{"compound": "CsOCN", "space_group": "Ima2", "method": "r²SCAN", "shear elastic modulus [GPa]": 8, "Young's modulus [GPa]": 21}
{"compound": "CrTiC2", "space_group": "P63/mmc", "method": "r²SCAN", "shear elastic modulus [GPa]": 191, "Young's modulus [GPa]": 459}
{"compound": "Y5Ge3", "space_group": "P63/mcm", "method": "r²SCAN", "shear elastic modulus [GPa]": 56, "Young's modulus [GPa]": 133}
{"compound": "Ti4CN3", "space_group": "R-3m", "method": "r²SCAN", "shear elastic modulus [GPa]": 206, "Young's modulus [GPa]": 499}
{"compound": "In4MgSc3", "space_group": "I4/mmm", "method": "r²SCAN", "shear elastic modulus [GPa]": 43, "Young's modulus [GPa]": 107}
{"compound": "SnHf3O8", "space_group": "P2", "method": "r²SCAN", "shear elastic modulus [GPa]": 82, "Young's modulus [GPa]": 216}
{"compound": "Co8Mn", "space_group": "I4/mmm", "method": "r²SCAN", "shear elastic modulus [GPa]": 81, "Young's modulus [GPa]": 214}
{"compound": "CdLaCsSe3", "space_group": "Cmcm", "method": "r²SCAN+rVV10", "shear elastic modulus [GPa]": 15, "Young's modulus [GPa]": 36}
{"compound": "Zr6Cu16Al7", "space_group": "Fm-3m", "method": "r²SCAN", "shear elastic modulus [GPa]": 85, "Young's modulus [GPa]": 213}
{"compound": "Sc3Hf5N8", "space_group": "R-3m", "method": "r²SCAN", "shear elastic modulus [GPa]": 187, "Young's modulus [GPa]": 451}
{"compound": "NiMg2O3", "space_group": "Immm", "method": "r²SCAN+rVV10", "shear elastic modulus [GPa]": 127, "Young's modulus [GPa]": 311}
{"compound": "Pb5La8Ge", "space_group": "I-4", "method": "r²SCAN", "shear elastic modulus [GPa]": 27, "Young's modulus [GPa]": 67}
{"compound": "In3ZrMg2", "space_group": "Cmmm", "method": "r²SCAN", "shear elastic modulus [GPa]": 43, "Young's modulus [GPa]": 107}
{"compound": "GaCdCuS3", "space_group": "C2221", "method": "r²SCAN", "shear elastic modulus [GPa]": 28, "Young's modulus [GPa]": 75}
{"compound": "double perovskite NbYSr2O6", "method": "r²SCAN", "shear elastic modulus [GPa]": 78, "Young's modulus [GPa]": 198}
{"compound": "AlIr5Mg2B2", "space_group": "P4/mbm", "method": "r²SCAN", "shear elastic modulus [GPa]": 124, "Young's modulus [GPa]": 317}
{"compound": "TaMo", "space_group": "Cmmm", "method": "r²SCAN", "shear elastic modulus [GPa]": 78, "Young's modulus [GPa]": 211}
{"compound": "LaRh2As2", "space_group": "P4/nmm", "method": "r²SCAN", "shear elastic modulus [GPa]": 52, "Young's modulus [GPa]": 138}
{"compound": "ilmenite-type TiZnO3", "method": "r²SCAN+rVV10", "shear elastic modulus [GPa]": 66, "Young's modulus [GPa]": 179}
{"compound": "Pd2B", "space_group": "Pnnm", "method": "r²SCAN", "shear elastic modulus [GPa]": 49, "Young's modulus [GPa]": 136}
{"compound": "ScCuS2", "space_group": "P3m1", "method": "r²SCAN", "shear elastic modulus [GPa]": 41, "Young's modulus [GPa]": 107}
{"compound": "zincblende InN", "method": "r²SCAN", "shear elastic modulus [GPa]": 55, "Young's modulus [GPa]": 145}
{"compound": "V3C", "space_group": "Cmcm", "method": "r²SCAN", "shear elastic modulus [GPa]": 145, "Young's modulus [GPa]": 366}
{"compound": "Ga3Fe", "space_group": "P42/mnm", "method": "r²SCAN", "shear elastic modulus [GPa]": 75, "Young's modulus [GPa]": 186}